ωB97X-D3(BJ) predicts that the gas-phase silylation RhH(CO)4 + SiH4 → Rh(SiH3)(CO)4 + H2 has a 298 K reaction entropy at 1 bar of -24.2 J/(mol K) and a zero-point energy correction to the reaction enthalpy of -9.0 kJ mol⁻¹.

HSE06-D3(BJ)//r2SCAN+rVV10 predicts that the reaction Hf* + NH3(g) → Hf(NH3)* at a top Hf atom (originally bonded to 6 F) on HfF4(100) (1.52 nm² cell) (remark: not checked against measurements) has a reaction energy of the ligand's uptake of -1.64 eV.

ωB97X-D3(BJ) gives gaseous ReF2⁺ (quintet, cation of: rhenium difluoride) a Hirshfeld charge q(Re) of 1.17 e, a Hirshfeld charge on each F atom of -0.08 e, a spin population (Hirshfeld) of the rhenium atom of 3.69 and a Hirshfeld spin density on each fluorine atom of 0.15.

PBEsol on r2SCAN geometries gives the embedded four-layer slab with hexagonal stacking on (111) in Pb [Fm-3m] (both faces together) (remark: not checked against measurements) a fault energy per unit area of 99.8 mJ/m².

RPBE//rev-vdW-DF2 predicts that H loss from cyclo[C(CHCH2)CHCHCHCHCH]* to the surface, giving cyclo[C(CHCH)CHCHCHCHCH]* + H*, on Ru(0001) (remark: not checked against measurements) has a reaction energy E_rxn, non-interacting separate adsorbates of -0.18 eV.

LC-ωPBE-D3(BJ)/SMD//B3LYP-D4 gives the aqueous cleavage of the B-N bond of B(OH)2-NHBH2 (a cluster model of boron nitride) by F⁻ (3 further explicit waters, etchant at 1 mol/L, associative path) (remark: this method missed its lab check) a G_rel of the reactant complex (RC) at 25 °C, with the infinitely separated reactants set to zero of 30.0 kJ mol⁻¹, a ΔG‡(TS1) vs. separated reactants (B–F formation, 25 °C) of 57.6 kJ mol⁻¹, a free energy of the adduct intermediate relative to the isolated reactants at 25 °C of 34.6 kJ mol⁻¹, a Gibbs free energy of TS2 (B–N bond cleavage with H transfer) relative to the separated reactants at 25 °C of 119.8 kJ mol⁻¹ and a ΔG_PC relative to isolated reactants (T = 25 °C) of -3.4 kJ mol⁻¹.

r2SCAN+rVV10 gives a ferroelectric o-phase (Pca21) Hf0.5Zr0.5O2 (001) layer between two grounded Ti-terminated TiN (111) contacts (8 cation planes thick, ordered alloy, rock-salt TiN strained to fit the film, abrupt single-domain model, polarization counted from cubic fluorite, with 1 O removed for each outermost cation at its top interface, polarized toward the top interface, planes counted from the interface that the polarization points away from) (remark: not checked against measurements) a mean QTAIM charge of the cations in cation plane 7 of 2.62 e and a mean QTAIM charge of the cations in cation plane 8 of 1.19 e.

DFT-r2SCAN gives a Zn atom (bonded to 4 O; 2.32 Å from the defect) at interstitial H (charge -1; as a hydroxyl; nearest metals Zn at 2.3 Å, Zn at 2.5 Å, Zn at 2.6 Å, In at 2.9 Å and Zn at 2.9 Å) in amorphous mixed oxide of indium, gallium and zinc in the atomic proportions 1:1:2 (remark: not checked against measurements; a learned potential made the glass; it may ionize in a larger cell; metals trap two of the electrons, and in HSE06 such forms are almost never as stable as charge +1; includes a lasting rearrangement of the glass; without the cell's charged background, about 0.2 eV higher per unit of positive charge; with the core hole its sign may differ) an initial-state ΔBE(Zn 1s) vs. the Zn mean in the defect-free film of 0.07 eV and an initial-state Zn 1s core-level shift (CLS) from the same atom's binding energy in the pristine structure of 0.27 eV.

LAK on r2SCAN geometries gives a Ga atom (bonded to 5 O at 1.90 to 2.00 Å) in amorphous-phase InGaZnO4 (defect-free, quenched sample 2) (remark: such values missed their lab check; a learned potential made the glass; the sign means little, as η is near 1) a ⁷¹Ga quadrupolar coupling constant C_Q of 10.2 MHz.

ωB97M-V/SMD//B3LYP-D4 with 12 explicit outer waters and a learned potential's vibrations gives the aqueous conversion of [Ca(SO4)(H2O)5] (capped trigonal prismatic, singlet, ligand bound by 2 sulfuryl O) to [Ca(SO4)(H2O)7] (square antiprismatic, singlet, ligand bound by 1 sulfuryl O) (balanced by liquid water; ligand, in any protonation state: sulfate) (remark: not checked against measurements; unsure by about 10 kJ/mol) a standard Gibbs energy difference (products − reactants) at 25 °C of 2.0 kJ mol⁻¹.

ωB97M-V//ωB97X-D3(BJ) gives the gas-phase dissociation GaMe2(NSi2H6)⁻ → GaMe(NSi2H6)⁻ + CH3 (remark: not checked against measurements) a 0 K dissociation energy of 1.74 eV.

HSE06 (partly with r2SCAN force constants) + T-matrix and Boltzmann transport gives Pb on In's site in zinc-blende InP [F-43m] (charge +1, no free-carrier scattering, 1e20 defects/cm³) (remark: the same calculation in r2SCAN missed its lab check on dopants that give free carriers; the defect's scattering is probably a little low) a phonon thermal conductivity at 200 K of 43.9 W/(m·K), a phonon thermal conductivity at 400 K of 24.6 W/(m·K) and a phonon thermal conductivity at 600 K of 17.0 W/(m·K).

RPBE//rev-vdW-DF2 predicts that the reaction hfac* + O* → CF3C(O)CC(CF3)O* + OH* on Ir(111) (hfac: hexafluoroacetylacetonate) has an E_act vs. separately adsorbed reactants of 0.74 eV.

optB88-vdW//rev-vdW-DF2 predicts that the reaction Ni(EtCp)2* → Ni(EtCp)* + (EtCp)* on Al/Ni-terminated NiAl(110) (remark: this method puts whole depositions too far uphill) has a reaction energy E_rxn, non-interacting separate adsorbates of -1.54 eV.

PBEsol (partly with r2SCAN force constants) + T-matrix predicts that O incorporated on the P sublattice in zinc blende AlP (charge -1, O relaxed off the site) (remark: not checked against measurements; the defect's scattering is probably a little low; a weak resonance can come from the cell's size) has a ν_res for phonon scattering of 6.0 THz.

harmonic transition-state theory on RPBE//rev-vdW-DF2 gives the surface reaction CHCHCHCH(a) → CHCHCCH(a) + H(a) on the Si termination of hexagonal MoSi2(10-11) a log10(k_f/s⁻¹) at 200 °C of 5.8, a log10(k_f/s⁻¹) at 300 °C of 7.1, a log10(k_f/s⁻¹) at 400 °C of 8.1 and a log10 k_b (s⁻¹ per site, unit coverages) at 300 °C of 3.7.

DFT-PBEsol gives In-doped wurtzite AlN (25% of cations replaced), dopants in full columns along [0001] (stress-free, Al36In12N48 cell) a basal-plane static dielectric constant at fixed strain of 9.33 and a static k value along c at fixed strain of 10.81.

r2SCAN-D4//ωB97X-D3(BJ) predicts that the gas-phase dissociative ionization e⁻ + TaOBr2 → TaOBr⁺ + Br + 2 e⁻ (remark: not checked against measurements) has a thermodynamic threshold energy at 0 K of 12.48 eV.

rev-vdW-DF2 gives the reaction Mo((CH3)3CN)* → Mo* + (CH3)3CN* on Mo(321) (remark: this method puts whole depositions too far uphill) a reaction energy E_rxn, non-interacting separate adsorbates of 0.09 eV.

transition-state theory with Eckart tunneling on ωB97M-V//ωB97X-D3(BJ) gives the gas-phase oxidative addition Pt(CH3)2(cod) + H2 → PtH2(CH3)2(cod) (cod: 1,5-cyclooctadiene) (remark: this method missed its lab check on rates; may be far slower at low pressure) a log10 k at 100 °C (high-pressure limit, k in cm³ molecule⁻¹ s⁻¹) of -27.2, a log10 k at 200 °C (high-pressure limit, k in cm³ molecule⁻¹ s⁻¹) of -24.1, a log10 k at 300 °C (high-pressure limit, k in cm³ molecule⁻¹ s⁻¹) of -22.0 and a log10 k at 400 °C (high-pressure limit, k in cm³ molecule⁻¹ s⁻¹) of -20.5.

DFT-r2SCAN predicts that the 3C polytype of SiC (F-43m) with tellurium substituting for 3.7% of the carbon at a dopant density of 1.8×10²¹ cm⁻³ (periodic array of neutral dopants, at the undoped r2SCAN lattice, site symmetry -43m) (remark: not checked against measurements) has a mean radius R_1 of the first coordination shell of Te of 2.338 Å, a Te offset from the regular lattice position of 0.00 Å and an average bond length of the replaced host atom before doping of 1.887 Å.

ωB97X-D3(BJ) gives gaseous AlH2(SiMe3)⁺ (doublet, cation of: dihydrido(trimethylsilyl)aluminium) a ZPVE of 3.398 eV.

r2SCAN-D4//ωB97X-D3(BJ) gives the gas-phase dissociative ionization e⁻ + n-C4H10 → nBu⁺ (rearranged) + H + 2 e⁻ (parent molecule: butane) a thermodynamic threshold energy at 0 K of 11.16 eV.

DFT-r2SCAN predicts that ZrB2 [P6/mmm] (AlB2-type structure, in shear on (11-22) along [11-2-3], other stresses relaxed) (remark: not checked against measurements; approximate; only a few wavevectors were tested) has an ideal strength (true stress, limited by elastic instability) of 30.5 GPa and an engineering shear strain γ at first instability of 18.0 %.